{"formula": "MgSnTa2O8", "sg": "Amm2", "case": "+1% biaxial strain in the (010) plane", "xc": "PET-OMat-S (machine-learned potential)", "volume [Å3/atom]": 14.3}